Computed values

## rutile SnO2 (P42/mnm), Ag on Sn's site, net spin 1 μB at charge 0 and 2 μB at charge -1
HSE06 + one-dimensional multiphonon theory results
remark: from an extrapolated curve; other routes probably dominate; such values missed their lab check badly, and real capture can be far faster
direct non-radiative multiphonon capture cross-section for holes at 300 K, defect initially in charge state -1: 1.2e-19 cm²
direct non-radiative multiphonon capture cross-section for holes at 150 K, defect initially in charge state -1: 1.5e-19 cm²
direct non-radiative multiphonon capture cross-section for holes at 450 K, defect initially in charge state -1: 1.4e-19 cm²
direct multiphonon hole capture coefficient at 300 K for the defect in charge state -1: 1.2e-12 cm³/s
E$_a$ of the hole-capture cross-section σ$_p$(T) around 300 K (initial charge state q = -1): 0.00 eV

## CH$_3$NC(CH$_3$)N adsorbed on the Al-terminated NiAl(100) surface
r²SCAN+rVV10//rev-vdW-DF2 results
remark: the same calculation in rev-vdW-DF2 missed its lab check
formation energy (gas-phase references: CH$_4$, NH$_3$, H$_2$): 1.27 eV

## Si2CN4 (Aea2), Sn on C's site, with the pure elements as reservoirs
r²SCAN with HSE06 band edges results
remark: not converged with the cell's size; not checked against measurements
energy of defect formation with the Fermi level at the gap centre: 4.19 eV
equilibrium charge state for a mid-gap Fermi level: -1 e

## a Si dangling bond (backed by two O and one Si) near the interface of SiO2 on Si(111), 1.4 Å into the amorphous SiO2 from interface 1, total charge 0, reaction: Si-H + HF → Si-F + H2
r²SCAN + transition-state theory with a kT/h prefactor results
remark: one path at one site in one model; the products have a lower arrangement; not checked against measurements
log10 k_−1 (k_−1 in s⁻¹, reverse step, ZPE-corrected) at 125 °C: -12.1
log10 k_−1 (k_−1 in s⁻¹, reverse step, ZPE-corrected) at 400 °C: -1.6

## molybdenum (Im$\bar{3}$m), Os_Mo at a ⟨100⟩-type edge dislocation, dislocation with b = ⟨100⟩ lying along ⟨011⟩ in the (011) slip plane, defect–image distance 8.9 Å along the line
r²SCAN on PBEsol geometries results
remark: this method missed its lab check in other metals
segregation energy to the dislocation, sign chosen so that positive means attraction: 1.13 eV

## single Rh adatom at a close-packed step of Ni(100)
RPBE results
remark: the same calculation in r2SCAN+rVV10 missed its lab check on barriers
upper-terrace diffusion barrier (hopping): 0.851 eV
E$_a$ for hopping along the step foot: 0.445 eV
step-descent barrier by hopping, from the upper step edge: 1.224 eV
Ehrlich–Schwoebel barrier for hopping (step-descent saddle energy minus terrace saddle energy): 0.373 eV
exchange barrier for interlayer transport down the step, measured from the upper-edge site: 0.756 eV
E$_{ES}$ (exchange), descent saddle relative to terrace saddle: -0.096 eV

## reactant complex of the gas-phase ligand exchange Ti(N(CH3)2)3Cp + AlH3 → TiH(N(CH3)2)3 + AlH2Cp, singlet state
PBE0-D3(BJ)//ωB97X-D3(BJ) results
remark: not checked against measurements
ΔH_298 with respect to the isolated reactants: -123.7 kJ/mol

## Co(0001) surface, no adsorbates or surface termination groups, reaction NMe2* + H* → HNMe2 (ligand's removal by adsorbed hydrogen; following HNMe2 → NMe2* + H*), periodic surface cell, 0.84 nm²
rev-vdW-DF2//r²SCAN+rVV10 results
remark: not checked against measurements
ΔE$_{rxn}$ (separated products): 1.03 eV
energy of reaction to the adsorbed products (desorption not included): -0.05 eV
product desorption energy: 1.07 eV